crystal  symmetry  case  theory  remark  result
ordered GeS$_{0.25}$Se$_{0.75}$  Pm  Al incorporated on the Ge sublattice (Al$_{\mathrm{Ge}}$) (site 4 of 4), 6.25% Al substitution  rev-vdW-DF2  -  net μ$_{spin}$ per cell 1 μB; largest local magnetic moment (spin contribution) 0.133 μB
AlInN2  R3m  neutral In vacancy, 28-atom cell  r2SCAN  -  net μ$_{spin}$ per cell 3 μB; largest local magnetic moment (spin contribution) 0.593 μB
LaTeCl  Pnma  neutral La vacancy, 24-atom cell  PBEsol  doubtful  net μ$_{spin}$ per cell 1.042 μB
YSc$_{2}$In$_{2}$N$_{5}$  Immm  Si incorporated on the N sublattice (Si$_{\mathrm{N}}$) (next to 2 In and 4 Sc), 4% Si substitution  r2SCAN  -  net μ$_{spin}$ per cell 1 μB; largest local magnetic moment (spin contribution) 0.239 μB
Mg$_{2}$SnSiN$_{4}$  I$\bar{4}$  Bi incorporated on the Mg sublattice (Bi$_{\mathrm{Mg}}$) (site 1 of 2), 1 in every 8 substituted  BLYP  doubtful  net μ$_{spin}$ per cell 0.154 μB; largest local magnetic moment (spin contribution) 0.056 μB
ferroelectric LiNbO3  R3c  Zr substituting for Nb, 1 in 8  PBE  doubtful  net μ$_{spin}$ per cell 0.999 μB; largest local magnetic moment (spin contribution) 0.089 μB
ordered Ge$_{0.25}$Si$_{0.75}$O$_{2}$  C2  neutral Cu interstitial defect (Cu$_{\mathrm{i}}$), 24-site supercell  r2SCAN  -  net μ$_{spin}$ per cell 1 μB; largest local magnetic moment (spin contribution) 0.325 μB
GeSi11  Pmm2  neutral Si vacancy (site 3 of 7), 24-atom cell  LDA  doubtful  net μ$_{spin}$ per cell 0.000 μB
Al2CO  P-6m2  Sn substituting for Al (next to 3 C and 2 O), 1 in 16  PBE  doubtful  net μ$_{spin}$ per cell 0.259 μB; largest local magnetic moment (spin contribution) 0.010 μB
BaSrTiSnO$_{6}$  Pmm2  neutral H interstitial defect (H$_{\mathrm{i}}$), 30-site supercell  r2SCAN  -  net μ$_{spin}$ per cell 1 μB; largest local magnetic moment (spin contribution) 0.336 μB
Bi$_{3}$Te$_{2}$Se  P3m1  Cl incorporated on the Se sublattice (Cl$_{\mathrm{Se}}$) (site 1 of 2), 1 in every 6 substituted  HSE06  doubtful  net μ$_{spin}$ per cell 0.500 μB; largest local magnetic moment (spin contribution) 0.065 μB
ordered Ta$_{0.5}$Nb$_{0.5}$Co$_{2}$  F$\bar{4}$3m  neutral Ta-on-Co antisite defect (Ta$_{\mathrm{Co}}$), 24-site supercell  PBE  doubtful  net μ$_{spin}$ per cell 0.029 μB
LaScAl$_{2}$O$_{6}$  Imm2  neutral Sc vacancy (V$_{\mathrm{Sc}}$), 40-site supercell  r2SCAN  -  net μ$_{spin}$ per cell 3 μB; largest local magnetic moment (spin contribution) 0.455 μB
β-GaSe  P63/mmc  neutral Ga-on-Se antisite, 32-atom cell  LDA  doubtful: the moment doesn't fit the electron count, so bands are partly filled on this k-mesh  net μ$_{spin}$ per cell 0.762 μB; largest local magnetic moment (spin contribution) 0.230 μB
BaSrHfTiO$_{6}$  I$\bar{4}$  Ta incorporated on the Ti sublattice (Ta$_{\mathrm{Ti}}$), 1 in every 4 substituted  PBEsol  doubtful  net μ$_{spin}$ per cell 0.444 μB; largest local magnetic moment (spin contribution) 0.116 μB
Ge5SiN8  Pm  Ga substituting for Ge (site 1 of 5), 1 in 10  WC  doubtful  net μ$_{spin}$ per cell 0.013 μB; largest local magnetic moment (spin contribution) 0.074 μB
SiO$_{2}$  P1  neutral Si vacancy (V$_{\mathrm{Si}}$) (site 3 of 4), 24-site supercell  LDA  -  net μ$_{spin}$ per cell 2 μB; largest local magnetic moment (spin contribution) 0.679 μB
NiFeSb  R3m  Au substituting for Ni, 1 in 8  r²SCAN+rVV10  doubtful  net μ$_{spin}$ per cell 0.082 μB; largest local magnetic moment (spin contribution) 3.311 μB
Ca$_{2}$NI  R$\bar{3}$m  neutral Ca vacancy (V$_{\mathrm{Ca}}$), 28-site supercell  LDA  -  net μ$_{spin}$ per cell 0.006 μB; largest local magnetic moment (spin contribution) 0.008 μB
α-CdSO₄  -  Ga_Cd, site fraction 1/4  LDA  doubtful  net μ$_{spin}$ per cell 0.259 μB; largest local magnetic moment (spin contribution) 0.180 μB
orthorhombic Ba$_{2}$SiO$_{4}$  Pnma  N incorporated on the O sublattice (N$_{\mathrm{O}}$) (3-fold site), 1 in every 16 substituted  PBE  -  net μ$_{spin}$ per cell 1 μB; largest local magnetic moment (spin contribution) 0.894 μB
ordered Sc$_{0.5}$In$_{0.5}$N  R$\bar{3}$m  Ti incorporated on the In sublattice (Ti$_{\mathrm{In}}$), 25% Ti doping, in-plane biaxial strain of +1.6%, (0001) orientation (pseudocubic {111})  LDA (VWN)  doubtful  net μ$_{spin}$ per cell 0.136 μB; largest local magnetic moment (spin contribution) 0.072 μB
zircon-type CaCrO$_{4}$  -  neutral O vacancy (V$_{\mathrm{O}}$), 36-site supercell  r²SCAN+rVV10  -  net μ$_{spin}$ per cell 2 μB; largest local magnetic moment (spin contribution) 1.297 μB
InAlAsSb  R3m  neutral In vacancy (V$_{\mathrm{In}}$), 28-site supercell  HSE06  -  net μ$_{spin}$ per cell 3 μB; largest local magnetic moment (spin contribution) 0.303 μB